Calculated properties

O-deficient site (V_O) with added H close to the a-Al<sub>2</sub>O<sub>3</sub>/a-InGaZnO<sub>4</sub> interface, z = 2.5 Å into amorphous InGaZnO<sub>4</sub>, with z = 0 at interface 2 | r2SCAN meta-GGA (remark: one site in one model; one charge is only metastable; the glass itself may hold the carrier; the passivant doesn't stay bonded at the defect; includes a wider rearrangement of the stack; its depth differs with its charge; the same calculation in HSE06 missed its lab check) | +3/+1 trap level above the valence band edge of amorphous InGaZnO<sub>4</sub> 1.87 eV
V_O–2H complex near the interface of a-SiO<sub>2</sub> on a-InGaZnO<sub>4</sub>, z = 6.4 Å into amorphous InGaZnO<sub>4</sub>, with z = 0 at interface 1 | r2SCAN meta-GGA (remark: one site in one model; a metastable level in HSE06; the glass itself may hold the carrier; the passivant doesn't stay bonded at the defect; an unsure charge correction; its depth differs with its charge; the same calculation in HSE06 missed its lab check) | +3/+2 trap level above the valence band edge of amorphous InGaZnO<sub>4</sub> 0.58 eV
V_O near the a-HfO<sub>2</sub>/a-InGaZnO<sub>4</sub> interface, z = 1.1 Å into amorphous HfO<sub>2</sub>, with z = 0 at interface 1 | HSE06 hybrid DFT (remark: one site in one model; one charge is only metastable; this method missed its lab check) | +1/0 trap level above the valence band edge of amorphous InGaZnO<sub>4</sub> 4.02 eV